VZnAlGa (I-4m2), 1/1 SL
functional: r²SCAN
energy of formation: -0.17 eV/atom

Sn2CdGeSeSTe2 (Pm), 2/2 SL
functional: r²SCAN+rVV10
energy of formation: -0.32 eV/atom

In2TeSe (R3m)
functional: BEEF-vdW
remark: doubtful: it includes the strain energy of another functional's geometry
energy of formation: -0.34 eV/atom

MoWPt2Pd2 (Pmm2), 2/2 SL
functional: MS-B86bl
remark: doubtful: it includes the strain energy of another functional's geometry
energy of formation: -0.29 eV/atom